First-principles data

[r2SCAN] LaRhSi2 (P21/m): La 5d contribution to N(E_F) in states per eV per La atom = 0.80, La 4f contribution to N(E_F) in states per eV per La atom = 0.11, Rh 4d contribution to N(E_F) in states per eV per Rh atom = 0.78, Si 3p contribution to N(E_F) in states per eV per Si atom = 0.37